First-principles data

| compound | space group | case | functional | remark | result |
|---|---|---|---|---|---|
| LiInAs | #164 | - | MS2 | - | computed VBM–CBM gap 0.2 eV |
| Nb2Ni3RhAl6 | #107 | - | PBEsol | - | near-Fermi-level density of states (DOS, window half-width ≈ 0.4 eV) 0.482 states/eV per atom |
| Ga3PAs2 | P3m1 | +0.5% uniaxial strain along [0001] | RS-DDH | - | computed lowest direct band-gap energy E_dir 1.335 eV |
| BaSrAl4O8 | #1 | - | MACE-MPA-0 (machine-learned potential) | - | Debye temperature from elastic wave velocities 434.7 K |
| ZrTaAl4 | F-43m | - | HSE06 | doubtful: it includes the strain energy of another functional's geometry | E_f -0.4 eV/atom |
| BaSe3 | P-421m | on the lattice of BaTe3 | r2SCAN | without LO-TO splitting | highest-frequency Γ mode without LO–TO splitting 241 cm⁻¹ |
| NaCl-type GaTe | - | +6.75% shear, axes [001] and [110] | PET-MAD-S 1.6 (machine-learned potential) | - | energy relative to the unstrained structure 9.145 meV per atom; shear stress 1.706 GPa |
| Sc6Ga2N | #225 | - | PBEsol | - | bulk modulus 86 GPa |
| W2Mo | #65 | - | vdW-DF-cx | - | near-Fermi-level density of states (DOS, window half-width ≈ 0.2 eV) 0.509 states/eV per atom |
| MgSnAs2 | #33 | - | PBEsol | - | v_t (polycrystal) 2.170 km s⁻¹; Debye temperature from elastic wave velocities 239.6 K |
| GeS2 | #122 | ε_biax = +1.5% in the (001) plane | LDA | doubtful: it relaxed to a cell whose proportions differ from the given one's by over 8%; without LO-TO splitting | highest-frequency Γ mode without LO–TO splitting 404 cm⁻¹ |
| CsLaMo2O8 | #164 | - | BEEF-vdW | - | softest optical mode frequency at q = 0 (negative if unstable) 32.68 cm⁻¹ |
| IrPtRu2Ni4Si4 | #107 | - | HSE06 | doubtful | bulk modulus 243 GPa |
| L12 MnPt3 | #221 | ε_biax = +1.6% in the (110) plane | r2SCAN | - | mass per unit volume 17.45 g/cc; ⟨d_NN⟩ 2.730 Å; shortest bond length from Pt to its first coordination sphere 2.730 Å; maximum distance from Pt to its first-shell neighbors 2.809 Å; lattice strain Δd/d_0 of the (110) planes -1.234 % |
| Li12Bi3Sb | #221 | - | LDA | - | V/N 17 Å^3/atom |
| ZrTiZn | #107 | - | HSE06 | - | computed VBM–CBM gap 0.0 eV |
| ordered Ga0.5Al0.5As | #156 | (0001) biaxial strain, ε_∥ = +1.5%, ε_⊥ = 0 | optPBE-vdW | - | energy relative to the unstrained structure 4.940 meV per atom; average in-plane normal stress (+ tensile, − compressive) 2.218 GPa |
| Ca2AsH | #164 | - | LDA | without LO-TO splitting | highest-frequency Γ mode without LO–TO splitting 505 cm⁻¹ |
| YCo2P2 | I4/mmm | -2.4% biaxial strain in the (100) plane, other dimensions held | r2SCAN | without LO-TO splitting | highest-frequency Γ mode without LO–TO splitting 438 cm⁻¹ |
| CaMgZn2Al2 | #164 | with the lattice vectors of BaMgZn2Al2 | r2SCAN | - | c-axis resistivity–mean free path product 15.55 10⁻¹⁶ Ω m² |
| TaW2Mo5 | #139 | - | PET-OMAD-S (machine-learned potential) | - | E_f -0.1 eV/atom |
| HfSnSe2Te2 | #12 | - | r²SCAN+D3(BJ) | doubtful: it relaxed to a cell whose proportions differ from the given one's by over 8% | near-Fermi-level density of states (DOS, window half-width ≈ 0.2 eV) 0.303 states/eV per atom; shear modulus (VRH average) 12.79 GPa; E_VRH 32.85 GPa; Voigt-Reuss-Hill Poisson ratio ν_VRH 0.284; longitudinal sound velocity v_l (polycrystalline) 2.535 km s⁻¹; v_t (polycrystal) 1.391 km s⁻¹ |
| ordered Mg0.375Zn0.625O | #156 | - | PBEsol | without LO-TO splitting | highest-frequency Γ mode without LO–TO splitting 619 cm⁻¹ |
| LiAgAl2S4 | #82 | - | r²SCAN+D3(BJ) | - | hole effective mass (harmonic mean over directions) 1.562 m_0 |